DFT results

monoclinic HfO2 in P21/c, Zr on Hf's site next to interstitial Cu, charge +2, spin 1/2, about C1 symmetry, nucleus: O with 1 Cu at 1.90 Å and 3 Hf at 2.14 to 2.20 Å, 1.9 Å from the atom with the most spin, the lower in isotropic coupling's size of 2 such; HSE06; principal ¹⁷O hyperfine value (smallest in size) -15.8 MHz; principal ¹⁷O hyperfine value (middle in size) -15.8 MHz; principal ¹⁷O hyperfine value (largest in size) -65.7 MHz; core-polarization part of the isotropic ¹⁷O hyperfine coupling 13.2 MHz